rev-vdW-DF2 predicts that Rh(cod)Cp adsorbed on Rh(111) precovered with 1.3 (Cp) per nm² (1.57 nm² cell, cod: 1,5-cyclooctadiene) has a shortest C–Rh bond length between adsorbate and surface of 2.22 angstrom, a longest rhodium-carbon bond length in the adsorbate of 2.44 angstrom and a longest C–C bond in the adsorbed species of 1.54 angstrom.